HSE06 ΔSCF on r2SCAN geometries gives Ta on Hf's site next to interstitial H in monoclinic HfO2 [P21/c] (charge 0, atom: Ta with 1 H at 1.73 Å and 7 O at 1.97 to 2.29 Å, part of the defect) (remark: such values missed their lab check, which had only other elements; the frozen core may make Ta's shifts 10 to 20% too large) a core-level Ta 4f binding-energy shift (relative to Ta on Hf's site at charge +1) of -1.27 eV. r2SCAN+rVV10 predicts that the band of the rock of OH2 bonded to La (mixed with the wag of OH2 bonded to La; one mode per cell) at the reacting site before the step La-O-H* + HfCl4 → La-O-HfCl3* + HCl (earlier: LaCp3 binds at O-H and loses Cp as CpH, then H2O replaces the grafted group's Cp with OH, releasing CpH (twice)) on α-cristobalite SiO2(101) with 4.9 single silanols per nm² (1.6 nm² cell) (remark: not checked against measurements; other bonds also changed, which the equation doesn't show; less sure, as it couples to atoms that were held) has an infrared intensity (per cell, field normal to the surface) of 52 km/mol.